Simulation summary

Task: estimate the HSE06 on r2SCAN geometries result for an O atom (bonded to 3 In and 1 Ga; 3.81 Å from the defect) at an O vacancy holding one H (charge -1; as H on metal; the missing O was bonded to 3 In; nearest metals In at 1.6 Å, In at 2.1 Å, In at 2.2 Å, Ga at 2.9 Å and Ga at 3.5 Å) in a-InGaZnO4 obtained at a quenching rate of 3 K ps⁻¹ (remark: such values missed their lab check; a learned potential made the glass; metals trap two of the electrons, and in HSE06 such forms are almost never as stable as charge +1).
Answer: quadrupole coupling C_Q of ¹⁷O 2.41 MHz

Task: estimate the r2SCAN ΔSCF on r2SCAN+rVV10 geometries result for a surface O atom (bonded to Si, and to Ta of the adsorbate; 0.5 Å below the adsorbate-free surface's top heavy atom) beside reacted Ta(NMe2)5 (split into C8H24N4Ta (on O) and C2H6N (on Si)) on dried amorphous SiO2, with strained, exposed Si and 1.4 free OH per nm² (coverage 0.69 per nm²) (remark: its lab check passed, but had no case like this; one small patch, and a learned potential made the glass; the surface is metastable, as it has a lower form; other products may be lower).
Answer: core-level O 1s binding energy (from the vacuum level of the adsorbate-free surface, calibrated to one measured line) 535.94 eV, core-level O 1s binding-energy shift (relative to the substrate's own line) -2.22 eV, initial-state part of the O 1s shift (relative to the substrate's own line) -1.31 eV and final-state (screening) part of the O 1s shift (relative to the substrate's own line) -0.91 eV